DFT results

r2SCAN+rVV10 predicts that Ag₂SiTe₃ (space group P2₁/c) has a nearest neighbours (Si–Te) of 2.48 Å and a nearest neighbours (Ag–Te) of 2.78 Å.
r2SCAN+rVV10 predicts that PbUS₃ (space group Pnma) has a nearest neighbours (U–S) of 2.64 Å and a nearest neighbours (Pb–S) of 2.77 Å.
DFT-r2SCAN gives SrScAl₄ (space group F4̄3m) a nearest neighbours (Al–Al) of 2.78 Å, a nearest neighbours (Sc–Al) of 3.28 Å and a nearest neighbours (Sr–Al) of 3.28 Å.
DFT-r2SCAN predicts that Y6TaO12 (space group R-3) has a nearest neighbours (Ta–O) of 2.00 Å and a nearest neighbours (Y–O) of 2.22 Å.
r2SCAN+rVV10 predicts that N2O4 (space group P21/c) has a nearest neighbours (N–O) of 1.18 Å.
r2SCAN+rVV10 predicts that Sr6P2NS (space group P21/c) has a nearest neighbours (Sr–N) of 2.58 Å, a nearest neighbours (Sr–S) of 2.90 Å and a nearest neighbours (Sr–P) of 3.06 Å.
r2SCAN+U predicts that AuCr(SO₄)₂ (space group C2/m) has a nearest neighbours (S–O) of 1.47 Å, a nearest neighbours (Cr–O) of 1.96 Å and a nearest neighbours (Au–O) of 2.04 Å.
DFT-r2SCAN gives Sr4YZn5 (space group P4/mmm) a nearest neighbours (Zn–Zn) of 3.02 Å, a nearest neighbours (Y–Zn) of 3.08 Å and a nearest neighbours (Sr–Zn) of 3.32 Å.
r2SCAN+rVV10 predicts that Pr(NH₂SO₃)₃·2H₂O (space group P1̄) has a nearest neighbours (H–O) of 0.97 Å, a nearest neighbours (N–H) of 1.02 Å, a nearest neighbours (S–O) of 1.45 Å and a nearest neighbours (Pr–O) of 2.43 Å.
DFT-r2SCAN predicts that Co2Ga9 (space group P21/c) has a nearest neighbours (Co–Ga) of 2.34 Å.
DFT-r2SCAN gives La₂ZrRh₄As₃ (space group P4̄m2) a nearest neighbours (Rh–As) of 2.48 Å, a nearest neighbours (Zr–Rh) of 2.62 Å and a nearest neighbours (La–As) of 3.14 Å.
r2SCAN+rVV10 predicts that Ba₄AuSe₃ (space group Pm3̄m) has a nearest neighbours (Ba–Au) of 3.31 Å and a nearest neighbours (Ba–Se) of 3.31 Å.